When the band of the antisymmetric N-C stretch of CH3 bonded to N (the higher in wavenumber of 2 such; 2 modes per cell) at the reacting site after the step O-H* + HfCp(NMe2)3 → O-Hf(NMe2)3* + CpH on hydroxylated (101) face of α-cristobalite SiO2 with 4.9 OH nm⁻² present as single silanols (cell area 1.6 nm²) is calculated with DFT-PBEsol (remark: such values missed their lab check in r2SCAN+rVV10; the product may have lower forms), the intensity-weighted harmonic frequency ΣI_iω_i/ΣI_i is 1174 cm^-1.
We ran rev-vdW-DF2 on the band of the scissor of NH2 bonded to Si (4 modes per cell) at the reacting site after the step N-H* + HfI4 → N-HfI3* + HI on β-Si3N4(0001) with 6.0 NH2 and 6.0 NH per nm² (1.5 nm² cell) (remark: such values missed their lab check in r2SCAN+rVV10; the product may have lower forms) and found that its intensity-weighted harmonic frequency ΣI_iω_i/ΣI_i is 1514 cm^-1.
When the band of the rock of SiH3 bonded to Ge (mixed with the rock of SiH3 bonded to Si; 2 modes per cell) at the reacting site after the step Si2H6(g) → SiH3* + SiH3* (at two bonded surface atoms (bare Si and bare Ge)) on otherwise H-passivated (110) surface of Si (cell area 1.3 nm²) is calculated with DFT-PBEsol (remark: the product may have lower forms), the intensity-weighted harmonic frequency ΣI_iω_i/ΣI_i is 476 cm^-1.
We ran r2SCAN+rVV10 on the band of the Mo-O stretch of O bonded to Mo (the higher in wavenumber of 2 such; one mode per cell) at the reacting site after the step O-H* + MoOCl4 → O-MoOCl3* + HCl on hydroxylated m-HfO2(-111) with 2.3 terminal and 2.3 bridging OH groups per nm² (cell area 1.3 nm²) (remark: such values missed their lab check in r2SCAN+rVV10; other bonds also changed, which the equation doesn't show; the product may have lower forms) and found that its harmonic wavenumber is 1015 cm^-1 and its harmonic frequency with H replaced by D is 1015 cm^-1.